Simulation summary

We ran r2SCAN on the (100) surface plane of Sn$_5$SSe$_4$ (No. 12) (thickness t = 12.1 Å) (remark: doubtful: the cells may differ in a second way, such as a distortion that only some of them made, so their differences needn't come from the stated change) and found that its ionisation energy is 4.93 eV.